Simulation summary

With HISS+SOC, we obtain for CsMgTlCl6 (P312) a computed Eg (direct) of 4.278 eV.
Calculations on CdMgSSeTe2Zn2 (P1, #1) with MN15 (remark: doubtful: it includes the strain energy of another functional's geometry) yield a Zn2Cd2SSeTe2–Mg2Zn2SSeTe2 mixing energy (P-4 endmembers as reference) of -1.750 meV per atom.
Calculations on the (0001) face of Cu3In (P63/mmc, #194) (slab thickness = 4.3 Å) with MS-PBEl yield a DOS within ~0.2 eV of EF of 0.444 states/eV per atom.
With revTPSS, we obtain for CrSb3Se6S2 (C2/m) a DOS within ~0.4 eV of EF of 0.302 states/eV per atom, a degree of spin polarisation around EF of -0.97 % and a largest local magnetic moment (spin contribution) of 2.616 μB.
Calculations on the (101) face of In4MnRh5 (P4/mmm, #123) (slab thickness = 6.2 Å) with r2SCAN yield an E_surf of 2.01 J/m2.
Calculations on the (100) face of CoNi2Pt (I-4m2, #119) (slab thickness = 7.2 Å) with r2SCAN yield an average distance from each atom to its closest neighbor of 2.497 angstrom, a film thickness (nucleus to nucleus) of 5.447 angstrom and a shortest nearest-neighbor distance of 2.474 angstrom.
With r2SCAN, we obtain for Ti-site Ta in CuMoTiZr (F-43m, #216) (1/8 substitution) a unit-cell parameter a of 6.413 angstrom, an average bond length at the dopant site (8 nearest neighbors) of 2.775 angstrom and a relative change in mean atomic volume of 0.397 %.
Calculations on the (110) face of stishovite (O2Si) (slab thickness = 8.9 Å) with HSE06 yield an average distance from each atom to its closest neighbor of 1.725 angstrom, a film thickness (nucleus to nucleus) of 8.214 angstrom and a shortest nearest-neighbor distance of 1.663 angstrom.
With HISS, we obtain for the (11-20) face of CF2N2Sr2 (P-3m1, #164) (slab thickness = 4.0 Å) an IP of 5.69 eV.
With r²SCAN+rVV10, we obtain for Se substituting for F (next to 8 F and 4 La) in LaF3 (P-3c1) (1 in 18) a total spin moment ms of the cell of 1 μB and a largest local magnetic moment (spin contribution) of 0.604 μB.
With MS2, we obtain for Al12Mo (Im-3, #204) a DOS within ~0.4 eV of EF of 0.323 states/eV per atom.
Calculations on Cr2GaO8Rb (C2/m, #12) with DSH yield a computed widest band gap in the vicinity of the Fermi level of 5.959 eV and a computed HOMO-LUMO gap of 5.959 eV.
Calculations on a neutral In vacancy (site 2 of 3) in Au4In7Bi (P-43m) (24-atom cell, from the pure elements) with PBEsol yield an energy of formation of 1.11 eV.
With BEEF-vdW, we obtain for CuIn2Mn (P4/mmm, #123) a mean atomic volume of 18.2 Å³/atom.
With r2SCAN, we obtain for the (11-20) face of AlCoCu5 (R3m, #160) (slab thickness = 3.8 Å) (remark: doubtful) a DOS within ~0.2 eV of EF of 0.526 states/eV per atom.
With PBEsol, we obtain for AlLaOSe2 (C2/m, #12) a mean atomic volume of 18.6 Å³/atom.